FeSi-type osmium monosilicide was studied in mBJ, where its theoretical TB-mBJ bandgap equals 0.60 eV. In experiments on OsSi (P213), the band gap is 0.34 eV (direct).

Within mBJ, BaAuBi in P6₃/mmc, #194 is found to have a theoretical TB-mBJ bandgap of 0.00 eV.